Compound	Symmetry	System	Functional	Remark	Result
calcium tin antimonide (Ca2SnSb)	Amm2	-	revTPSS	-	density of states within about 0.2 eV of the Fermi level 0.542 states/eV per atom; mean Fermi velocity 4.939 10⁵ m/s
zirconium vanadium nitride (ZrVN2)	P4/mmm	at 2.5 GPa	revPBE	-	density of states within about 0.2 eV of the Fermi level 0.709 states/eV per atom; spin polarisation near the Fermi level 41.79 %; largest spin moment on one atom 0.899 μB
vanadium niobium nitride (V2NbN3)	P-3m1	-	GGA-PBE	-	density of states within about 0.2 eV of the Fermi level 0.723 states/eV per atom
W2AlN3	P-6m2	-	GGA-PBE	-	density of states within about 0.2 eV of the Fermi level 0.304 states/eV per atom
AlAsSe2Te2	P-6m2	-	r²SCAN	doubtful	density of states within about 0.2 eV of the Fermi level 0.558 states/eV per atom
ZrNiAl	P-62m	+2% biaxial strain in the (11-20) plane, other dimensions held	GGA-PBE	-	density of states within about 0.2 eV of the Fermi level 0.572 states/eV per atom; energy relative to the unstrained cell 11.68 meV/atom; mean in-plane stress, positive in tension 5.629 GPa
VS2	-	sheet, +3% uniaxial strain in its plane, at right angles to a shortest lattice vector	GGA-PBEsol	doubtful	density of states within about 0.2 eV of the Fermi level 0.426 states/eV per atom
PtNiGeSi	P21	-	GGA-PBE	-	density of states within about 0.2 eV of the Fermi level 0.411 states/eV per atom
ScBiTi2O6	P4/mmm	-	r²SCAN	-	density of states within about 0.2 eV of the Fermi level 0.815 states/eV per atom; largest spin moment on one atom 0.000 μB
FeCoPtNi	Pmmm	-	LDA	-	density of states within about 0.2 eV of the Fermi level 0.792 states/eV per atom; spin polarisation near the Fermi level -32.82 %; largest spin moment on one atom 2.778 μB
Fe2CoPd2 intermetallic	I4mm	-	GGA-PBEsol	-	density of states within about 0.2 eV of the Fermi level 0.796 states/eV per atom; spin polarisation near the Fermi level -64.54 %; largest spin moment on one atom 2.988 μB
Fe2PdNi intermetallic	P4/mmm	-	vdW-DF-C09	-	density of states within about 0.2 eV of the Fermi level 0.607 states/eV per atom; spin polarisation near the Fermi level -48.04 %; largest spin moment on one atom 2.774 μB